AlLaSiO₅ [C2/c] by r2SCAN → lowest photon energy hν with α ≥ 10 μm⁻¹ 5.989 eV, R(589 nm) 9.179 %, index of refraction n for 589 nm light 1.869, extinction coefficient k at 589 nm 0.000, index of refraction n for 193 nm light 2.308, extinction coefficient k at 193 nm 0.198